We ran DFT (r2SCAN) on the monoclinic Rb₂BaSn₂Se₄ (010) surface (space group C2/m) (8.5 Å slab) and found that its surface energy is 0.3 J/m2. We ran DFT (r2SCAN) on the trigonal Pt₂AuTe₃ (0001) surface (space group P3̄m1) (10.2 Å slab) and found that its surface energy is 0.2 J/m2. When the orthorhombic Ba₃MgGe₂ (010) surface (space group Ibam) (23.0 Å slab) is calculated with hybrid DFT (HSE06), the surface energy is 0.4 J/m2. We ran PET-OMAD-S (machine-learned potential) on the (001) surface of InHBr (space group C2/m) (4.5 Å film) and found that its surface energy is 0.1 J/m2. When the tetragonal RuRh₂Pd (110) surface (space group P4/mmm) (5.7 Å slab) is calculated with DFT (r2SCAN), the surface energy is 2.5 J/m2. We ran BEEF-vdW on the hexagonal VGe₂ (112̄0) surface (space group P6₂22) (6.3 Å slab) (remark: doubtful: it includes the strain energy of another functional's geometry) and found that its surface energy is 1.3 J/m2. We ran PET-OMAD-S (machine-learned potential) on the rhombohedral Ba₈Sr₆Ir (0001) surface (space group R3̄) (14.1 Å slab) and found that its surface energy is 0.2 J/m2. We ran optB88-vdW on the triclinic Y₆CoBr₁₀ (001) surface (space group P1̄) (8.4 Å slab) (remark: doubtful: it includes the strain energy of another functional's geometry) and found that its surface energy is 0.2 J/m2. We ran optPBE-vdW on the monoclinic SrCuMnTe₃ (010) surface (space group P2₁/m) (8.3 Å slab) (remark: doubtful: it includes the strain energy of another functional's geometry) and found that its surface energy is 0.4 J/m2. We ran DFT (r2SCAN) on the monoclinic Cs₂BeO₂ (010) surface (space group C2/m) (8.8 Å slab) and found that its surface energy is 0.2 J/m2. When the tetragonal Ti₄CuGa₅ (101) surface (space group P4/m) (13.1 Å slab) is calculated with optB88-vdW (remark: doubtful: it includes the strain energy of another functional's geometry), the surface energy is 2.1 J/m2. We ran DFT (r2SCAN) on the rhombohedral AcOH (101̄0) surface (space group R3̄m) (3.6 Å slab) (remark: doubtful: it includes the strain energy of another functional's geometry) and found that its surface energy is 1.0 J/m2.